DFT results

r²SCAN+U gives Na2ZnU2(C2O4)6·4H2O in P-1 an electron density of states mass of 21 m_e, an effective density of conduction states at 300 K of 2.4e+21 per cm³, a distance to the next conduction band of its spin of 0.10 eV, a hole mass of 18 m_e, a hole density of states mass of 12 m_e and an effective density of valence states at 300 K of 1e+21 per cm³.
r²SCAN gives FePd6Au5 in Cmmm a volume of 15.8 Å³/atom.
r²SCAN predicts that KAg2SbS3 in P-1 has a nearest neighbours (Sb–S) of 2.43 Å, a nearest neighbours (Ag–S) of 2.51 Å and a nearest neighbours (K–S) of 3.17 Å.
r²SCAN predicts that Na2ZnSe2 in Ibam has a distance to the next valence band of 0.00 eV.